amorphous Ga-Zn oxide (Ga:Zn = 1:1) / DD-PBE0 (remark: a learned potential made the glass) / ion-clamped dielectric constant 3.27